First-principles data

BaNi$_{9}$P$_{5}$ [P6$_{3}$/mmc, hexagonal], (10$\bar{1}$2)-oriented surface, no spin; DFT (r2SCAN); surface energy 1.40 J/m²
Cd4TeSe3 [Pmm2], (010) surface; r2SCAN+rVV10; surface energy 0.43 J/m²
Ta$_{2}$W$_{2}$B [Cmcm, orthorhombic], (061)-oriented surface; DFT (r2SCAN); surface energy 3.63 J/m²
thionyl difluoride (SOF$_{2}$) [P2$_{1}$, monoclinic], (001)-oriented surface; r2SCAN+rVV10; surface energy 0.12 J/m²
Pb2ScSbO6 [Pa-3], (100) surface; DFT (r2SCAN); surface energy 0.89 J/m²
Tl$_{2}$Sb$_{2}$O(PO$_{4}$)$_{2}$ [Cm, monoclinic], (130)-oriented surface; DFT (r2SCAN); surface energy 0.18 J/m²
PbBiTe4 [R-3m], (0001) surface; DFT (r2SCAN); surface energy 0.05 J/m²
caesium auride (CsAu) [Fm$\bar{3}$m, cubic], (110)-oriented surface; r2SCAN+rVV10; surface energy 0.24 J/m²